crystal, space group, system, method, direction-averaged hole mass m_h (harmonic mean) [m0], elastic strain energy [meV/atom], mean in-plane normal stress in the tension-positive convention [GPa], experiment
wurtzite cadmium(II) telluride, P6₃mc, -3% biaxial strain in the (0001) plane, DFT (PBE), 0.165, 14.64, -2.100, unstrained CdTe (F-43m): hole mass 0.63 m_e